Computed values

Within GFN1-xTB (tight binding), TiPt2Se6 (P-3m1) (at 8 GPa) is found to have a softest optical mode frequency at q = 0 (negative if unstable) of -37.50 cm⁻¹.

Within r2SCAN meta-GGA, LaMo₂Si₂C (P4/mmm, no. 123) (+1.6% strain applied along the [110] axis) is found to have a calculated energy gap of 0.0 eV.